DFT results

Task: estimate the r²SCAN result for Hf₂SrBaO₆ [R3].
Answer: ΔE$_f$ -3.54 eV per atom

Task: estimate the GGA-PBEsol result for PbSiS₂Se₂ [C2].
Answer: ΔE$_f$ -0.27 eV per atom

Task: estimate the r2SCAN+rVV10 result for GeBi$_2$S$_4$ [R$\bar{3}$m].
Answer: ΔE$_f$ -0.41 eV per atom

Q: What does HSE give for CsRbLi$_2$HfSe$_4$ [P2]?
A: The ΔE$_f$ is -1.46 eV per atom.

Q: What does r2SCAN+SOC give for K$_5$AuCl$_4$ [C2/m] (remark: doubtful: it includes the strain energy of another functional's geometry)?
A: The ΔE$_f$ is -1.82 eV per atom.

Task: estimate the optB88-vdW result for Hf$_2$Sn [P6$_3$/mmc].
Answer: ΔE$_f$ -0.27 eV per atom

Task: estimate the rev-vdW-DF2 result for TaNbMo$_2$C$_3$ [R3m] (remark: doubtful: it includes the strain energy of another functional's geometry).
Answer: ΔE$_f$ -0.28 eV per atom

Q: What does r2SCAN+rVV10 give for ordered Ga$_{0.25}$Al$_{0.75}$As [P2/m]?
A: The ΔE$_f$ is -0.23 eV per atom.

Q: What does TM give for Ge$_3$S$_2$Se$_4$ [P$\bar{3}$m1] (remark: doubtful: it includes the strain energy of another functional's geometry)?
A: The ΔE$_f$ is -0.24 eV per atom.

Task: estimate the MS0 result for ordered Hf$_{0.25}$Ti$_{0.75}$Se$_2$ [P1].
Answer: ΔE$_f$ -1.06 eV per atom

Task: estimate the r2SCAN-L result for MnRhPtAl [F$\bar{4}$3m].
Answer: ΔE$_f$ -0.77 eV per atom

Task: estimate the HSE result for SrZnS$_2$O$_8$ [P$\bar{3}$m1].
Answer: ΔE$_f$ -1.89 eV per atom

Q: What does DFT-LDA give for ScAl$_5$N$_6$ [P$\bar{4}$m2] (remark: doubtful: it includes the strain energy of another functional's geometry)?
A: The ΔE$_f$ is -1.67 eV per atom.

Q: What does vdW-DF3-opt2 give for ordered Zn$_{0.5}$Hg$_{0.5}$Se [Cmmm]?
A: The ΔE$_f$ is -0.33 eV per atom.

Q: What does MS-PBEl give for Ca$_4$MgTe$_5$ [Immm]?
A: The ΔE$_f$ is -1.52 eV per atom.

Q: What does mBEEF give for ZrTiMoN3 [P312]?
A: The ΔE$_f$ is -1.14 eV per atom.

Q: What does rVV10 give for Sn6AsP5 [Cm]?
A: The ΔE$_f$ is 0.01 eV per atom.

Q: What does PET-OMAD-S (machine-learned potential) give for IrRhCuGa [F$\bar{4}$3m]?
A: The ΔE$_f$ is -0.27 eV per atom.

Task: estimate the mBEEF result for In3Al2P5 [I-4m2] (remark: doubtful: it includes the strain energy of another functional's geometry).
Answer: ΔE$_f$ -0.47 eV per atom

Q: What does GGA-PBEsol give for Ti$_4$MoWC$_4$ [Pm]?
A: The ΔE$_f$ is -0.70 eV per atom.

Q: What does GGA-PBEsol give for Hf$_2$ZrRh$_6$Ga$_3$ [Immm]?
A: The ΔE$_f$ is -0.91 eV per atom.

Task: estimate the optPBE-vdW result for Rb$_2$InLaS$_4$ [P2/m].
Answer: ΔE$_f$ -1.52 eV per atom

Q: What does LAK give for HfPd$_2$Mg [P6$_3$/mmc]?
A: The ΔE$_f$ is -0.53 eV per atom.

Task: estimate the HSE result for Ru$_2$Rh [I4/mmm].
Answer: ΔE$_f$ 0.05 eV per atom